Simulation summary

* BeTeO<sub>4</sub> [I-4], applied [100]–[001] shear of +5.4%: CHGNet 0.3.0 (machine-learned potential) strain energy 0.557 meV/atom, shear stress τ 0.304 GPa
* double perovskite Sr<sub>2</sub>MgWO<sub>6</sub> [I4/m], under biaxial strain of -1% in the (001) plane: revPBE+SOC strain energy 1.684 meV/atom, direction-averaged in-plane stress σ<sub>ip</sub> (positive for tension) -2.102 GPa
* MgCdSe<sub>2</sub> [P3m1], under biaxial strain of +1.5% in the (11-20) plane: PBE strain energy 2.474 meV/atom, direction-averaged in-plane stress σ<sub>ip</sub> (positive for tension) 1.020 GPa
* Pb5STe4 [I4/mmm], -1% biaxial strain in the (001) plane: GFN1-xTB (tight binding) strain energy 4.582 meV/atom, direction-averaged in-plane stress σ<sub>ip</sub> (positive for tension) -2.613 GPa
* AsNbO<sub>4</sub> [Pmn2<sub>1</sub>], ε_[001] = +2.4%, uniaxial: PBE+D3(BJ) strain energy 0.697 meV/atom, uniaxial stress σ (positive in tension) 0.955 GPa
* Ge<sub>4</sub>S<sub>2</sub>SeTe [Pm], (001) plane strained biaxially by +2%, remaining dimensions unchanged: rev-vdW-DF2 strain energy 4.904 meV/atom, direction-averaged in-plane stress σ<sub>ip</sub> (positive for tension) 1.677 GPa
* In<sub>4</sub>NP<sub>3</sub> [R3m], uniaxial [1-100] strain of -3%, laterally clamped: PBE strain energy 7.397 meV/atom, uniaxial stress σ (positive in tension) -3.432 GPa
* CdAs2O6 [P-31m], +1% biaxial strain in the (0001) plane: PET-OMAD-S (machine-learned potential) strain energy 2.656 meV/atom, direction-averaged in-plane stress σ<sub>ip</sub> (positive for tension) 3.724 GPa
* ScGaN2 [P4/mmm], -0.8% uniaxial strain along [110]: PBE strain energy 0.582 meV/atom, uniaxial stress σ (positive in tension) -2.198 GPa
* PbSnAs<sub>2</sub> [R3m], under biaxial strain of -0.8% in the (0001) plane: SevenNet-l3i5+D3(BJ) (machine-learned potential) strain energy 0.898 meV/atom, direction-averaged in-plane stress σ<sub>ip</sub> (positive for tension) -0.545 GPa
* Cu<sub>8</sub>SbAs<sub>3</sub> [Amm2], under biaxial strain of +0.5% in the (010) plane: PET-OMAD-S (machine-learned potential) strain energy 0.391 meV/atom, direction-averaged in-plane stress σ<sub>ip</sub> (positive for tension) 0.833 GPa
* Sn<sub>2</sub>CSiO<sub>8</sub> [C2], (100) plane strained biaxially by +3%, remaining dimensions unchanged: PET-OMat-S (machine-learned potential) strain energy 4.253 meV/atom, direction-averaged in-plane stress σ<sub>ip</sub> (positive for tension) 1.532 GPa
* Ba<sub>2</sub>SrTi<sub>3</sub>O<sub>9</sub> [P4/mmm], ε_[100] = -3%, uniaxial: r2SCAN strain energy 10.66 meV/atom, uniaxial stress σ (positive in tension) -9.255 GPa
* marcasite-type FeP<sub>2</sub> [Pnnm], (001) plane strained biaxially by +4.5%, remaining dimensions unchanged: PBEsol (remark: doubtful) strain energy 78.12 meV/atom
* MgNd<sub>2</sub>Cu<sub>2</sub> [P4/mbm], under biaxial strain of -2.4% in the (001) plane: MACE-MPA-0 (machine-learned potential) strain energy 4.157 meV/atom, direction-averaged in-plane stress σ<sub>ip</sub> (positive for tension) -1.073 GPa
* CdZnTe<sub>2</sub> [P-4m2], ε_[100] = -1.5%, uniaxial: PBE strain energy 0.653 meV/atom, uniaxial stress σ (positive in tension) -0.631 GPa
* BiScO<sub>3</sub> [Pnma], ε_[100] = -3%, uniaxial: PBEsol strain energy 7.029 meV/atom, uniaxial stress σ (positive in tension) -5.527 GPa
* PbBrI [R3m], (0001) plane strained biaxially by +2.4%, remaining dimensions unchanged: optB88-vdW strain energy 5.255 meV/atom, direction-averaged in-plane stress σ<sub>ip</sub> (positive for tension) 0.821 GPa
* SnSiC<sub>2</sub> [P-4m2], under biaxial strain of -1.5% in the (110) plane: PBE+D3 (remark: doubtful) strain energy 5.878 meV/atom, direction-averaged in-plane stress σ<sub>ip</sub> (positive for tension) -4.929 GPa
* Si<sub>2</sub>GeC [Cm], ε_[010] = -1%, uniaxial: MACE-MPA-0 (machine-learned potential) (remark: doubtful: it relaxed to a cell whose proportions differ from the given one's by over 8%) strain energy 0.468 meV/atom, uniaxial stress σ (positive in tension) -1.013 GPa
* α-Si<sub>3</sub>N<sub>4</sub> [P31c], ε_[11-20] = +1.6%, uniaxial: PET-MAD-S 1.6 (machine-learned potential) strain energy 2.850 meV/atom, uniaxial stress σ (positive in tension) 5.467 GPa
* BaSrTi<sub>2</sub>O<sub>6</sub> [Amm2], applied [010]–[001] shear of +2.4%: PBE strain energy 0.278 meV/atom, shear stress τ 0.367 GPa
* BN [Fmm2], ε_[010] = -2%, uniaxial: LDA strain energy 0.621 meV/atom, uniaxial stress σ (positive in tension) -0.703 GPa, harmonic mean of the directional hole effective masses 0.891 mₑ
* GeSi2O6 [C2], -1.2% biaxial strain in the (001) plane: SevenNet-l3i5 (machine-learned potential) strain energy 0.940 meV/atom, direction-averaged in-plane stress σ<sub>ip</sub> (positive for tension) -0.929 GPa